Relaxed structures from a DFT study of these cases:
- Ti on Si's site with added H near the interface of Si4O5N2 on Si(001)
- Ti on Si's site near the interface of Si4O5N2 on Si(001)

They can include metastable forms and reference structures, such as a clean host or a free molecule. Learned potentials proposed many of the starting structures, and made any amorphous part.

A periodic cell (H7N22O54Si153Ti, charge -3), relaxed in r2SCAN:
237
Lattice="11.5491 0 0 0 11.5491 0 -0.5436 -0.5228 28.8671" pbc="T T T"
O 10.906 7.29 0.16
O 0.402 11.338 0.264
O 3.292 11.316 0.297
Si 10.309 11.419 0.504
Si 9.294 3.831 0.574
O 5.139 6.019 0.59
Si 4.933 11.25 0.634
Si 2.198 3.558 0.673
Si 4.559 7.529 0.65
Si 5.192 3.277 0.841
Si 9.465 7.449 1.018
Si 2.265 7.582 1.03
Si 1.84 11.348 1.113
Si 9.549 1.777 1.808
O 5.558 8.082 1.807
Si 5.462 5.231 2.045
Si 1.778 5.518 2.038
Si 9.544 9.585 1.968
Si 5.472 1.445 2.136
Si 1.823 1.824 2.23
Si 9.366 5.509 2.23
Si 5.528 9.665 2.291
Si 1.808 9.426 2.384
Si 7.566 1.723 3.261
Si 11.337 1.848 3.409
Si 7.374 5.606 3.422
Si 11.382 5.559 3.444
Si 7.606 9.649 3.399
Si 3.638 5.555 3.516
Si 11.329 9.455 3.528
Si 3.682 1.721 3.632
Si 3.68 9.563 3.744
Si 7.45 3.647 4.743
Si 7.48 7.609 4.727
Si 7.566 -0.063 4.827
Si 11.332 7.501 4.839
Si 11.352 11.446 4.804
Si 3.668 3.679 4.928
Si 11.34 3.69 4.867
Si 3.675 7.513 4.89
Si 3.63 11.446 5.06
Si 9.459 -0.105 6.204
Si 1.71 3.672 6.244
Si 5.61 3.684 6.239
Si 9.364 3.685 6.169
Si 1.715 7.537 6.211
Si 9.382 7.539 6.164
Si 5.615 7.564 6.208
Si 5.64 11.431 6.239
Si 1.657 11.426 6.275
Si 9.38 5.617 7.536
Si 9.412 9.493 7.529
Si 1.696 1.776 7.635
Si 5.592 1.773 7.615
Si 9.401 1.786 7.594
Si 1.705 5.616 7.579
Si 5.592 5.636 7.576
Si 1.703 9.471 7.568
Si 5.587 9.49 7.58
Si 3.635 5.635 8.944
Si 11.309 5.617 8.915
Si 3.636 9.493 8.932
Si 7.508 9.516 8.941
Si 11.332 9.504 8.914
Si 3.652 1.742 8.954
Si 7.484 1.739 8.995
Si 11.318 1.779 8.967
Si 7.497 5.632 8.951
Si 11.306 7.581 10.249
Si 3.635 -0.162 10.344
Si 11.327 -0.146 10.331
Si -0.194 3.7 10.304
Si 3.659 3.68 10.278
Si 7.498 3.693 10.289
Si 3.626 7.577 10.288
Si 7.515 7.588 10.283
Si 7.436 -0.173 10.413
Si 5.578 3.738 11.639
Si 9.418 3.659 11.631
Si 5.591 7.733 11.591
Si 1.708 -0.168 11.696
Si 9.411 -0.153 11.707
Si 1.751 3.673 11.651
Si 1.623 7.593 11.653
Si 9.426 7.63 11.664
Si 5.483 -0.172 11.811
Si 5.566 5.747 12.825
Si 9.458 5.625 12.866
Si 5.569 1.828 13.001
Si 1.666 5.601 12.973
Si 1.766 1.762 13.069
Si 9.446 1.769 13.068
Si 1.797 9.497 13.079
Si 9.326 9.516 13.124
Ti 3.722 7.799 13.173
Si 5.114 9.875 13.673
Si 7.498 5.819 14.063
Si -0.251 5.44 14.277
Si 3.653 5.596 14.322
Si -0.19 9.417 14.339
Si -0.167 1.692 14.447
Si 3.717 1.825 14.439
Si 7.485 1.75 14.387
Si 7.399 9.71 14.57
H 3.638 8.577 15.096
Si 7.34 3.882 15.291
Si -0.143 7.383 15.514
Si 4.04 -0.199 15.578
Si 7.499 7.602 15.601
Si -0.102 -0.272 15.802
Si -0.271 3.594 15.837
Si 3.623 3.78 15.769
Si 3.718 7.33 15.992
Si 7.706 0.024 16.086
Si 9.076 3.871 16.751
Si 5.649 4.449 16.815
Si 9.473 7.11 16.755
Si 1.968 0 16.866
H 2.024 1.507 16.932
Si 1.633 6.823 16.925
Si 1.683 4.357 17.046
Si 5.802 6.784 16.96
Si 5.652 -0.003 17.287
N 9.292 5.447 17.408
Si 9.753 -0.032 17.455
O 8.327 2.798 17.826
O 1.359 7.801 18.24
O 5.411 10.146 18.209
O 6.046 3.963 18.381
N 9.786 7.647 18.413
O 10.263 1.135 18.536
N 5.686 1.355 18.465
O 2.008 3.695 18.536
O 6.283 6.98 18.537
O 9.519 10.261 18.482
Si 6.922 2.618 18.63
Si 9.719 6.021 18.929
Si 1.892 -0.084 19.259
Si 9.418 8.951 19.413
O 11.143 5.446 19.462
O 3.44 8.667 19.541
Si 4.461 9.941 19.523
N 3.591 -0.107 19.628
Si 1.831 8.36 19.665
Si 4.568 1.313 19.798
N 1.087 1.461 19.889
Si 7.164 7.072 19.885
Si 10.913 1.316 20.015
Si 1.948 3.018 20.002
N 7.832 8.674 20.019
N 1.213 9.981 20.02
O 7.424 2.338 20.144
N 8.509 5.932 20.124
N 3.504 2.52 20.58
O 1.391 7.09 20.689
O 7.576 -0.301 20.828
Si 0.47 5.693 20.807
O 10.4 9.029 20.766
O 5.43 9.693 20.804
O 10.651 0.001 20.917
O 10.202 2.494 20.899
O 1.339 4.276 20.96
H 6.194 6.854 20.96
Si 7.032 9.742 21.063
Si 7.066 1.188 21.248
Si -0.059 10.193 21.154
N 5.387 1.155 21.371
Si 9.037 5.642 21.718
N 10.772 5.862 22.03
H 2.91 0.517 22.095
Si 3.889 1.606 22.073
Si 9.289 2.665 22.25
O 8.657 4.149 22.216
O 8.034 1.645 22.466
O 8.121 6.677 22.574
O 7.322 9.259 22.604
O 0.582 10.36 22.655
Si 7.24 7.804 23.312
O 5.651 7.413 23.368
O 3.948 2.049 23.649
O 10.202 2.453 23.562
H 1.285 4.748 23.728
Si 10.967 6.156 23.716
O 10.801 7.742 24.066
Si 1.022 10.882 24.149
H 7.084 4.375 24.336
N 0.867 5.459 24.314
O 3.233 8.075 24.331
O 2.525 -0.072 24.375
O 9.659 5.53 24.468
O 0.062 0.543 24.613
Si 4.716 7.503 24.688
Si 3.588 1.042 24.918
Si 10.501 1.666 24.937
N 7.838 7.746 24.919
N 0.883 9.477 25.116
N 7.116 4.948 25.168
Si 8.39 6.084 25.32
Si 10.909 8.751 25.339
O 4.922 0.272 25.419
O 4.608 6.017 25.369
O 9.793 9.913 25.426
Si 2.202 8.495 25.537
O 9.218 0.917 25.587
N 5.379 8.615 25.818
O 11.016 2.774 25.981
Si 1.35 5.544 25.971
Si 7.06 8.829 26.033
N 7.274 10.552 26.018
O 3.032 1.951 26.133
Si 5.739 5.135 26.172
O 1.816 7.073 26.216
Si 8.904 11.015 26.242
O 2.483 4.467 26.39
O 2.965 9.385 26.635
Si 5.932 -0.086 26.661
O 10.886 7.908 26.713
N 5.1 3.666 26.793
N 8.87 6.158 26.943
Si 3.404 3.284 27.026
N 0.001 5.252 27.004
Si 4.452 9.096 27.175
O 6.492 1.295 27.298
Si -0.393 3.61 27.357
O 6.298 6.035 27.411
Si 10.458 6.509 27.43
O 7.454 8.38 27.547
O 9.229 11.01 27.828
Si 6.076 2.746 27.944
N 5.097 10.53 27.879
Si 7.629 6.795 27.958
O 0.738 2.841 28.197
O 4.351 7.864 28.195
O 9.883 3.584 28.311
O 7.438 3.447 28.454
H 1.202 7.305 28.54
N 3.192 2.984 28.73

A periodic cell (H7N22O54Si153Ti, charge -2, net moment 1 μB), relaxed in r2SCAN:
237
Lattice="11.5491 0 0 0 11.5491 0 -0.5436 -0.5228 28.8671" pbc="T T T"
O 10.905 7.29 0.165
O 0.396 11.339 0.271
O 3.294 11.316 0.302
Si 10.302 11.416 0.499
Si 9.291 3.835 0.57
O 5.135 6.019 0.582
Si 4.558 7.529 0.645
Si 4.934 11.249 0.627
Si 2.192 3.557 0.661
Si 5.191 3.278 0.833
Si 9.461 7.447 1.013
Si 2.262 7.584 1.014
Si 1.839 11.346 1.108
Si 9.55 1.779 1.804
O 5.552 8.073 1.814
Si 5.46 5.234 2.034
Si 1.78 5.521 2.019
Si 9.541 9.582 1.959
Si 5.473 1.447 2.13
Si 1.826 1.819 2.223
Si 9.365 5.509 2.225
Si 5.525 9.659 2.282
Si 1.808 9.422 2.374
Si 7.57 1.716 3.25
Si 11.343 1.849 3.403
Si 7.373 5.604 3.411
Si 11.39 5.557 3.423
Si 7.604 9.648 3.386
Si 3.637 5.555 3.502
Si 11.329 9.452 3.512
Si 3.683 1.719 3.626
Si 3.679 9.559 3.735
Si 7.464 3.643 4.721
Si 7.483 7.606 4.706
Si 7.568 -0.068 4.814
Si 11.362 3.697 4.847
Si 11.338 7.495 4.814
Si 11.351 11.443 4.785
Si 3.678 3.681 4.912
Si 3.68 7.508 4.876
Si 3.63 11.442 5.05
Si 9.386 3.696 6.129
Si 9.39 7.529 6.136
Si 9.46 -0.11 6.189
Si 1.725 3.68 6.232
Si 5.622 3.674 6.214
Si 1.717 7.531 6.19
Si 5.623 7.554 6.187
Si 5.643 11.425 6.224
Si 1.655 11.429 6.257
Si 9.428 1.804 7.547
Si 9.392 5.611 7.513
Si 1.692 9.469 7.542
Si 9.421 9.476 7.508
Si 1.704 1.781 7.612
Si 5.604 1.77 7.593
Si 1.722 5.623 7.577
Si 5.621 5.622 7.553
Si 5.597 9.48 7.555
Si 3.659 1.754 8.927
Si 7.523 1.769 8.933
Si 11.327 1.79 8.94
Si 3.674 5.636 8.924
Si 7.518 5.626 8.935
Si 11.315 5.611 8.903
Si 3.631 9.492 8.882
Si 7.519 9.489 8.914
Si 11.333 9.482 8.904
Si 11.326 7.557 10.241
Si 3.637 -0.165 10.291
Si 7.501 -0.147 10.309
Si 11.334 -0.142 10.288
Si -0.19 3.693 10.297
Si 3.666 3.68 10.271
Si 7.503 3.687 10.274
Si 3.636 7.591 10.268
Si 7.505 7.569 10.274
Si 9.419 3.643 11.619
Si 5.584 3.701 11.637
Si 1.685 7.534 11.615
Si 9.433 7.602 11.63
Si 5.572 7.675 11.617
Si 9.428 -0.165 11.681
Si 1.711 -0.149 11.657
Si 5.555 -0.145 11.659
Si 1.753 3.656 11.65
Si 9.459 5.61 12.853
Si 5.512 5.709 12.862
Si 5.541 1.774 13.02
Si 1.745 5.592 12.975
Si 1.683 9.457 12.961
Si 1.749 1.751 13.076
Si 9.429 1.751 13.053
Si 9.403 9.487 13.095
Si 5.592 9.551 13.098
Si 7.493 5.769 14.062
Si -0.229 5.429 14.259
Si 3.677 5.702 14.339
Si -0.198 1.69 14.441
Si 7.467 1.72 14.378
Si -0.184 9.406 14.377
Si 3.676 1.855 14.469
Si 7.513 9.626 14.518
Ti 3.573 9.414 14.66
Si 7.322 3.843 15.303
Si -0.128 7.358 15.535
Si 7.496 7.549 15.607
Si 3.592 3.835 15.735
Si -0.177 -0.262 15.811
Si -0.279 3.589 15.841
Si 3.757 -0.011 15.873
Si 3.717 7.406 16.017
Si 7.607 -0.009 16.063
H 3.545 9.432 16.407
Si 9.062 3.854 16.764
Si 5.619 4.419 16.813
Si 9.471 7.087 16.767
Si 1.742 0.247 17.024
Si 1.653 6.827 16.972
Si 5.776 6.752 16.985
H 1.531 1.73 17.068
Si 1.675 4.349 17.073
Si 5.574 0.007 17.343
N 9.286 5.429 17.422
Si 9.68 -0.041 17.467
O 8.316 2.779 17.838
O 1.333 7.817 18.266
O 5.399 10.155 18.262
O 6.037 3.957 18.381
N 9.756 7.639 18.42
O 10.246 1.111 18.542
N 5.682 1.358 18.506
O 6.29 6.948 18.544
O 9.459 10.247 18.48
O 1.982 3.702 18.57
Si 6.912 2.619 18.658
Si 9.701 6.013 18.948
Si 1.846 -0.041 19.353
Si 9.379 8.941 19.424
O 11.133 5.456 19.475
O 3.411 8.677 19.57
Si 4.429 9.951 19.565
N 3.558 -0.095 19.654
Si 1.803 8.378 19.694
Si 4.546 1.325 19.828
Si 7.144 7.058 19.907
Si 10.867 1.323 20.04
N 1.043 1.493 19.983
Si 1.92 3.04 20.047
N 7.797 8.666 20.036
N 8.493 5.923 20.14
N 1.183 9.997 20.058
O 7.407 2.351 20.174
N 3.482 2.533 20.605
O 1.361 7.112 20.715
O 7.547 -0.297 20.838
Si 0.449 5.711 20.828
O 10.368 9.028 20.77
O 5.399 9.697 20.843
O 10.599 0 20.929
O 10.141 2.502 20.901
O 1.326 4.303 20.994
H 6.163 6.833 20.971
Si 7.005 9.745 21.083
Si -0.105 10.198 21.178
Si 7.042 1.191 21.27
N 5.363 1.163 21.396
Si 9.018 5.641 21.739
N 10.749 5.866 22.043
H 2.886 0.533 22.119
Si 3.867 1.621 22.099
O 8.627 4.155 22.247
Si 9.253 2.669 22.269
O 8.004 1.644 22.494
O 8.106 6.686 22.582
O 7.312 9.268 22.621
O 0.535 10.37 22.677
Si 7.229 7.812 23.324
O 5.641 7.417 23.374
O 10.19 2.45 23.562
O 3.928 2.062 23.673
H 1.273 4.75 23.729
Si 10.956 6.159 23.726
O 10.791 7.745 24.075
Si 1.004 10.888 24.164
H 7.074 4.381 24.337
N 0.858 5.462 24.317
O 3.223 8.083 24.336
O 2.511 -0.071 24.384
O 9.65 5.532 24.479
O 0.054 0.553 24.639
Si 4.705 7.508 24.691
Si 3.572 1.041 24.93
Si 10.486 1.672 24.942
N 7.83 7.748 24.929
N 0.873 9.481 25.127
N 7.106 4.951 25.172
Si 8.38 6.086 25.326
Si 10.899 8.755 25.346
O 4.91 0.272 25.423
O 4.596 6.023 25.376
O 9.784 9.918 25.429
Si 2.192 8.5 25.543
O 9.202 0.924 25.592
N 5.372 8.62 25.82
O 10.995 2.787 25.982
Si 1.345 5.548 25.972
Si 7.052 8.831 26.039
N 7.266 10.553 26.021
O 3.02 1.945 26.152
Si 5.729 5.14 26.172
O 1.808 7.077 26.221
Si 8.894 11.02 26.24
O 2.475 4.468 26.394
O 2.955 9.386 26.644
Si 5.926 -0.083 26.658
O 10.874 7.915 26.722
N 5.092 3.668 26.793
Si 3.397 3.286 27.025
N -0.002 5.258 27.009
N 8.862 6.158 26.951
Si 4.446 9.101 27.173
O 6.486 1.297 27.298
Si -0.398 3.616 27.355
O 6.289 6.035 27.416
Si 10.452 6.511 27.432
O 7.444 8.382 27.556
O 9.221 11.015 27.829
Si 6.072 2.749 27.935
N 5.094 10.534 27.88
Si 7.619 6.797 27.959
O 0.729 2.836 28.192
O 4.355 7.875 28.202
O 9.886 3.593 28.323
O 7.433 3.446 28.458
H 1.2 7.312 28.526
N 3.187 2.987 28.733

A periodic cell (H7N22O54Si153Ti, charge -2, net moment 1 μB), relaxed in r2SCAN:
237
Lattice="11.5491 0 0 0 11.5491 0 -0.5436 -0.5228 28.8671" pbc="T T T"
O 10.892 7.288 0.16
O 0.386 11.334 0.267
O 3.282 11.311 0.301
Si 10.292 11.412 0.494
Si 9.28 3.832 0.567
O 5.132 6.011 0.581
Si 4.55 7.52 0.643
Si 4.923 11.242 0.628
Si 2.185 3.553 0.669
Si 5.184 3.272 0.836
Si 9.447 7.443 1.007
Si 2.252 7.573 1.02
Si 1.827 11.34 1.109
Si 9.532 1.773 1.795
O 5.542 8.068 1.81
Si 5.452 5.226 2.035
Si 1.764 5.511 2.03
Si 9.524 9.579 1.953
Si 5.461 1.44 2.13
Si 1.808 1.814 2.227
Si 9.349 5.505 2.219
Si 5.511 9.653 2.283
Si 1.791 9.414 2.376
Si 7.558 1.707 3.246
Si 11.315 1.837 3.399
Si 11.363 5.546 3.429
Si 7.364 5.596 3.412
Si 7.591 9.64 3.385
Si 3.626 5.546 3.502
Si 11.306 9.441 3.511
Si 3.669 1.711 3.623
Si 3.664 9.55 3.735
Si 7.455 3.632 4.72
Si 7.467 7.598 4.707
Si 7.551 -0.077 4.813
Si 11.308 7.485 4.817
Si 11.319 11.432 4.786
Si 3.664 3.672 4.913
Si 11.313 3.679 4.852
Si 3.663 7.497 4.876
Si 3.613 11.433 5.048
Si 1.689 3.662 6.205
Si 5.619 3.66 6.21
Si 9.349 3.678 6.176
Si 1.693 7.517 6.181
Si 5.608 7.542 6.185
Si 9.362 7.518 6.151
Si 1.631 11.417 6.244
Si 5.628 11.411 6.221
Si 9.431 11.424 6.203
Si 1.68 5.595 7.547
Si 5.615 5.608 7.545
Si 1.664 9.458 7.525
Si 9.382 9.464 7.522
Si 1.676 1.773 7.59
Si 5.6 1.757 7.588
Si 9.382 1.766 7.593
Si 9.351 5.614 7.551
Si 5.574 9.468 7.551
Si 3.641 1.753 8.882
Si 11.316 1.772 8.939
Si 3.641 5.582 8.858
Si 11.296 5.611 8.909
Si 3.6 9.476 8.861
Si 7.478 9.474 8.938
Si 11.307 9.475 8.892
Si 7.468 1.709 9.004
Si 7.473 5.643 8.991
Si 3.615 -0.151 10.235
Si 3.658 3.659 10.248
Si 3.583 7.519 10.172
Si 11.295 7.568 10.247
Si 11.319 -0.16 10.288
Si 7.483 3.67 10.289
Si 11.343 3.683 10.287
Si 7.412 7.603 10.358
Si 7.406 11.321 10.417
Si 1.725 -0.18 11.621
Si 1.746 3.64 11.622
Si 9.412 3.634 11.621
Si 5.564 3.663 11.642
Si 1.69 7.547 11.572
Si 9.408 7.616 11.642
Si 5.39 7.698 11.636
Si 9.42 -0.174 11.68
Si 5.395 11.268 11.761
Si 9.463 5.611 12.844
Si 5.497 5.701 12.829
Si 1.722 5.592 12.921
Si 2.122 9.439 12.917
Si 1.752 1.732 13.037
Si 5.534 1.717 13.012
Si 9.436 1.741 13.055
Si 9.58 9.499 13.097
Si 4.737 9.444 13.224
Si 7.486 5.773 14.032
Si -0.218 5.43 14.249
Si 3.652 5.681 14.285
Si 0.111 9.415 14.335
Si -0.171 1.678 14.427
Si 7.471 1.698 14.375
Si 3.676 1.821 14.446
Si 7.676 9.684 14.511
Si 7.358 3.842 15.281
Si -0.083 7.375 15.504
Si 7.606 7.576 15.548
Si 3.611 3.83 15.742
H 3.608 8.829 15.714
Ti 5.466 9.376 15.742
Si -0.11 -0.27 15.799
Si 3.826 -0.108 15.753
Si -0.247 3.583 15.822
Si 3.707 7.294 16.015
Si 7.668 -0.002 16.102
Si 9.102 3.859 16.751
Si 5.663 4.453 16.779
Si 9.523 7.091 16.757
Si 1.842 0.187 16.99
H 1.763 1.683 17.046
Si 1.634 6.808 16.986
Si 5.834 6.817 16.95
Si 1.699 4.34 17.075
Si 5.553 0.139 17.27
N 9.351 5.429 17.407
Si 9.736 -0.029 17.47
O 8.352 2.811 17.849
O 5.317 10.145 18.068
O 6.064 3.986 18.35
O 1.333 7.824 18.262
N 9.809 7.638 18.406
O 10.303 1.129 18.538
N 5.722 1.377 18.53
O 6.347 6.966 18.512
O 9.552 10.256 18.486
O 2.009 3.701 18.575
Si 6.946 2.655 18.66
Si 9.748 6.012 18.935
Si 1.885 -0.041 19.333
Si 9.447 8.944 19.41
O 11.176 5.458 19.474
O 3.434 8.681 19.5
Si 4.446 9.956 19.47
N 3.603 -0.086 19.627
Si 1.827 8.381 19.684
Si 4.581 1.331 19.843
Si 7.196 7.075 19.881
Si 10.911 1.324 20.039
N 1.088 1.487 19.975
N 7.857 8.681 20.004
Si 1.955 3.039 20.051
N 8.532 5.931 20.122
N 1.229 10.002 20.06
O 7.424 2.39 20.183
N 3.515 2.532 20.616
O 1.405 7.112 20.709
O 5.462 9.715 20.703
O 7.588 -0.275 20.815
Si 0.484 5.713 20.831
O 10.422 9.02 20.766
O 10.638 -0.001 20.922
O 10.185 2.503 20.902
H 6.2 6.865 20.934
O 1.357 4.302 20.998
Si 7.051 9.761 21.034
Si -0.063 10.2 21.177
Si 7.075 1.208 21.265
N 5.397 1.161 21.407
Si 9.043 5.652 21.727
N 10.775 5.878 22.037
H 2.931 0.515 22.115
Si 3.898 1.616 22.11
O 8.658 4.162 22.228
Si 9.289 2.678 22.264
O 8.041 1.651 22.486
O 8.114 6.696 22.555
O 7.296 9.269 22.577
O 0.564 10.371 22.677
Si 7.226 7.817 23.299
O 5.638 7.422 23.358
O 10.214 2.463 23.564
O 3.94 2.063 23.679
H 1.247 4.717 23.749
Si 10.966 6.164 23.725
O 10.804 7.748 24.076
Si 1.013 10.891 24.17
H 7.073 4.382 24.325
N 0.863 5.46 24.318
O 3.221 8.082 24.331
O 2.517 -0.066 24.384
O 9.647 5.539 24.458
O 0.058 0.553 24.637
Si 4.705 7.506 24.681
Si 3.576 1.044 24.937
Si 10.493 1.674 24.943
N 7.829 7.755 24.905
N 0.876 9.485 25.132
N 7.104 4.953 25.158
Si 8.378 6.091 25.31
Si 10.902 8.759 25.348
O 4.91 0.272 25.43
O 4.596 6.018 25.359
O 9.784 9.919 25.422
Si 2.194 8.499 25.541
O 9.204 0.925 25.581
N 5.372 8.614 25.813
O 10.998 2.787 25.986
Si 1.343 5.548 25.976
Si 7.052 8.832 26.025
N 7.264 10.555 26.013
O 3.015 1.948 26.153
Si 5.727 5.136 26.161
O 1.805 7.078 26.217
Si 8.893 11.021 26.234
O 2.473 4.471 26.398
O 2.96 9.385 26.64
Si 5.925 -0.087 26.664
O 10.873 7.918 26.723
N 5.088 3.667 26.789
N 8.86 6.162 26.933
Si 3.394 3.287 27.031
N -0.006 5.258 27.009
Si 4.449 9.092 27.172
O 6.484 1.293 27.302
Si -0.402 3.617 27.36
O 6.285 6.035 27.402
Si 10.446 6.513 27.428
O 7.446 8.381 27.539
O 9.218 11.016 27.821
Si 6.066 2.747 27.935
Si 7.616 6.795 27.946
N 5.093 10.526 27.881
O 0.724 2.837 28.196
O 4.349 7.863 28.196
O 9.877 3.594 28.32
O 7.427 3.45 28.448
H 1.188 7.297 28.531
N 3.18 2.986 28.735

A periodic cell (H7N22O54Si153Ti, charge -2, net moment 1 μB), relaxed in r2SCAN:
237
Lattice="11.5491 0 0 0 11.5491 0 -0.5436 -0.5228 28.8671" pbc="T T T"
O 10.911 7.294 0.163
O 0.404 11.337 0.258
O 3.3 11.315 0.29
Si 10.311 11.414 0.492
Si 9.296 3.834 0.564
O 5.143 6.019 0.574
Si 4.565 7.529 0.638
Si 4.94 11.249 0.62
Si 2.2 3.557 0.654
Si 5.199 3.278 0.828
Si 9.467 7.449 1.012
Si 2.27 7.585 1.007
Si 1.846 11.345 1.097
Si 9.556 1.778 1.793
O 5.561 8.076 1.803
Si 5.468 5.234 2.026
Si 1.787 5.521 2.009
Si 9.548 9.585 1.954
Si 5.481 1.446 2.12
Si 1.833 1.82 2.21
Si 9.371 5.508 2.218
Si 5.533 9.661 2.274
Si 1.816 9.423 2.367
Si 7.577 1.715 3.234
Si 11.351 1.848 3.387
Si 7.38 5.605 3.401
Si 11.398 5.559 3.41
Si 7.611 9.649 3.378
Si 3.643 5.557 3.49
Si 11.336 9.453 3.504
Si 3.69 1.719 3.613
Si 3.687 9.561 3.727
Si 7.471 3.64 4.706
Si 7.49 7.606 4.696
Si 7.576 -0.065 4.803
Si 11.372 3.696 4.829
Si 11.345 7.495 4.803
Si 11.359 11.446 4.774
Si 3.686 3.681 4.898
Si 3.687 7.508 4.867
Si 3.638 11.444 5.04
Si 9.398 3.692 6.109
Si 9.397 7.528 6.125
Si 9.468 -0.107 6.177
Si 1.732 3.679 6.218
Si 5.63 3.673 6.2
Si 1.724 7.531 6.18
Si 5.631 7.553 6.176
Si 1.663 11.43 6.246
Si 5.652 11.427 6.214
Si 9.44 1.808 7.534
Si 5.63 5.62 7.537
Si 9.404 5.602 7.491
Si 1.698 9.469 7.528
Si 5.605 9.481 7.54
Si 9.43 9.479 7.488
Si 1.713 1.783 7.601
Si 5.613 1.772 7.583
Si 1.729 5.619 7.561
Si 3.668 1.756 8.916
Si 7.535 1.774 8.919
Si 11.338 1.79 8.931
Si 3.682 5.634 8.905
Si 7.534 5.616 8.911
Si 11.32 5.607 8.883
Si 3.638 9.493 8.865
Si 7.53 9.492 8.894
Si 11.336 9.484 8.886
Si 3.644 7.589 10.245
Si 7.532 7.561 10.235
Si 11.328 7.555 10.214
Si 3.644 -0.166 10.276
Si 7.515 -0.142 10.288
Si 11.344 -0.145 10.278
Si -0.185 3.697 10.287
Si 3.671 3.683 10.261
Si 7.507 3.689 10.269
Si 1.721 -0.164 11.645
Si 5.57 -0.143 11.631
Si 9.424 3.643 11.613
Si 1.759 3.66 11.643
Si 5.583 3.704 11.636
Si 1.683 7.548 11.58
Si 9.444 7.602 11.615
Si 5.602 7.673 11.56
Si 9.437 -0.168 11.67
Si 9.464 5.614 12.845
Si 5.53 5.733 12.841
Si 1.726 5.614 12.948
Si 9.429 1.747 13.042
Si 5.541 1.767 13.011
Si 1.728 9.442 12.957
Si 5.646 9.533 13.03
Si 1.741 1.746 13.055
Si 9.43 9.483 13.088
Si 7.498 5.773 14.059
Si -0.228 5.43 14.259
Si 3.669 5.772 14.295
Si -0.198 1.681 14.43
Si 7.468 1.714 14.37
Si -0.149 9.405 14.369
Si 3.662 1.858 14.452
Si 7.529 9.628 14.499
Ti 3.67 9.35 14.575
Si 7.323 3.84 15.29
Si -0.135 7.36 15.534
Si 7.496 7.556 15.599
Si 3.578 3.878 15.722
Si -0.171 -0.265 15.81
Si -0.288 3.578 15.829
Si 3.744 -0.017 15.853
Si 7.603 -0.016 16.056
Si 3.693 7.322 16.156
H 3.611 8.918 16.368
Si 9.057 3.849 16.761
Si 5.623 4.412 16.799
Si 9.465 7.082 16.771
Si 1.743 0.243 17.034
Si 5.811 6.737 17.006
Si 1.585 6.788 17.026
H 1.529 1.724 17.101
Si 1.648 4.331 17.08
Si 5.556 0.003 17.325
N 9.287 5.422 17.425
Si 9.68 -0.046 17.462
O 8.309 2.772 17.831
O 5.366 10.14 18.233
O 1.29 7.817 18.293
O 6.025 3.938 18.364
N 9.754 7.631 18.421
O 10.245 1.108 18.539
N 5.681 1.339 18.507
O 9.466 10.241 18.477
O 1.981 3.681 18.568
O 6.318 6.918 18.56
Si 6.906 2.605 18.652
Si 9.706 6.006 18.951
Si 1.842 -0.047 19.363
Si 9.383 8.938 19.424
O 11.143 5.457 19.477
O 3.4 8.671 19.553
Si 4.422 9.944 19.556
N 3.555 -0.102 19.658
Si 1.793 8.376 19.713
Si 4.546 1.314 19.829
Si 7.162 7.049 19.925
Si 10.862 1.318 20.038
N 1.039 1.485 19.993
N 7.802 8.662 20.037
Si 1.921 3.028 20.051
N 8.507 5.914 20.15
N 1.184 9.995 20.076
O 7.401 2.35 20.171
N 3.483 2.525 20.603
O 1.37 7.104 20.732
O 7.544 -0.3 20.83
Si 0.455 5.704 20.835
O 10.371 9.022 20.771
O 5.401 9.687 20.825
O 10.588 -0.005 20.926
O 10.138 2.5 20.896
O 1.331 4.296 20.993
H 6.174 6.83 20.983
Si 7.005 9.741 21.078
Si -0.111 10.198 21.187
Si 7.041 1.187 21.267
N 5.363 1.155 21.396
Si 9.028 5.634 21.749
N 10.757 5.858 22.048
H 2.888 0.529 22.12
Si 3.869 1.616 22.1
Si 9.255 2.663 22.269
O 8.629 4.149 22.255
O 8.006 1.639 22.489
O 8.116 6.688 22.58
O 7.309 9.267 22.617
O 0.525 10.379 22.684
Si 7.234 7.811 23.324
O 5.647 7.413 23.37
O 10.197 2.44 23.556
O 3.931 2.063 23.671
H 1.269 4.735 23.739
Si 10.966 6.157 23.731
O 10.801 7.744 24.073
Si 1.007 10.892 24.17
H 7.084 4.379 24.336
N 0.869 5.462 24.317
O 3.228 8.082 24.331
O 2.516 -0.072 24.381
O 9.656 5.531 24.477
O 0.064 0.558 24.652
Si 4.71 7.506 24.688
Si 3.578 1.041 24.928
Si 10.491 1.674 24.944
N 7.838 7.748 24.927
N 0.879 9.481 25.126
N 7.112 4.953 25.167
Si 8.387 6.086 25.326
Si 10.905 8.756 25.343
O 4.916 0.273 25.418
O 4.602 6.022 25.372
O 9.791 9.92 25.419
Si 2.2 8.502 25.539
O 9.206 0.925 25.589
N 5.378 8.62 25.814
O 10.995 2.798 25.976
Si 1.354 5.55 25.973
Si 7.058 8.832 26.036
N 7.272 10.553 26.014
O 3.025 1.946 26.148
Si 5.735 5.14 26.168
O 1.815 7.08 26.218
Si 8.9 11.019 26.235
O 2.484 4.47 26.391
O 2.964 9.391 26.636
Si 5.933 -0.083 26.653
O 10.878 7.917 26.719
N 5.099 3.667 26.786
N 8.87 6.159 26.949
Si 3.405 3.286 27.022
N 0.006 5.261 27.009
Si 4.453 9.102 27.168
O 6.494 1.297 27.291
Si -0.391 3.62 27.352
O 6.296 6.037 27.41
Si 10.459 6.514 27.431
O 7.449 8.383 27.552
O 9.228 11.01 27.822
Si 6.081 2.749 27.929
N 5.102 10.534 27.873
Si 7.626 6.798 27.957
O 0.741 2.837 28.18
O 4.359 7.874 28.192
O 9.896 3.596 28.322
O 7.443 3.447 28.444
H 1.207 7.318 28.52
N 3.197 2.988 28.727
